Calculated properties

When an O atom (bonded to 2 In, 1 Ga and 1 Zn; 3.21 Å from the defect) at an O vacancy (charge 0; the missing O was bonded to 1 In, 1 Ga and 2 Zn; nearest metals In at 1.9 Å, Zn at 2.0 Å, Zn at 2.2 Å, Ga at 2.3 Å and Zn at 3.6 Å) in amorphous InGaZnO4 of low density (5.53 g/cm³) is calculated with r2SCAN (remark: not checked against measurements; a learned potential made the glass; with the core hole its sign may differ), the O 1s binding energy shift without final-state effects, relative to the O average in the defect-free film is 0.11 eV and the initial-state O 1s core-level binding energy shift relative to the same atom in the defect-free structure is -0.07 eV.